Calculated properties

Formula  Symmetry  System  Functional  Remark  Result
TiWCo₃Al₃  No. 115  Va_Ti⁰ center, 32-atom cell  DFT (r2SCAN)  -  density of electronic states g(E) within roughly 0.4 eV on either side of the Fermi level 0.645 states/eV per atom; degree of spin polarisation around EF -22.24 %; net spin magnetization integrated over the cell 22.69 Bohr magnetons; maximum site-projected spin moment 1.842 Bohr magnetons
MnBi₂S₄  No. 12  S_Mn⁰ center (site 1 of 2), 28-atom cell  r2SCAN50  not the ground state; doubtful  calculated largest spacing between adjacent energy levels near the Fermi level 1.895 eV
RhCo₃  No. 194  -  HSE03  doubtful: the cells may be in different spin or electronic states, so their differences needn't come from the stated change  magnetization M 1.70 μ_B/atom
PdNiGe  P4/nmm  Cd substituting for Ni, 1 in 8  hybrid DFT (HSE06)  -  density of electronic states g(E) within roughly 0.4 eV on either side of the Fermi level 0.295 states/eV per atom
beta-Ti₃Au  -  Mo_Au center, 1 in 8  hybrid DFT (HSE06)  doubtful: it includes the strain energy of another functional's geometry  substitution energy 2.05 eV
Mn₃Fe₄Co₂Ni  No. 47  -  DFT (PBEsol)  doubtful  ΔEf 0.01 eV/atom
1T-VSe₂  -  Br_Se center, 1 in 18  r2SCAN+D3(BJ)  doubtful: it includes the strain energy of another functional's geometry  substitution energy -0.66 eV
SrCuBi  No. 160  -  DFT (PBEsol)  -  calculated band gap 0.00 eV